Simulation summary

1. V5Mn6Si (Cmmm), (010) surface, 6.0 Å film: r²SCAN (remark: doubtful) magnetic moment per atom 0.52 μ_B/atom
2. Ga6PAs5 (Cm), (010) surface, 6.0 Å film: HSE06@PBE theoretical bandgap 0.92 eV
3. ordered Rb$_{0.2}$Na$_{0.8}$I(100) (C2/m), film thickness 13.4 Å: HSE theoretical bandgap 4.21 eV
4. MgZr$_{2}$Al (P4/mmm), neutral Ar interstitial (Ar$_{i}$), 36-site supercell: HSE12s DOS within ~0.4 eV of E$_{F}$ 0.630 states/eV per atom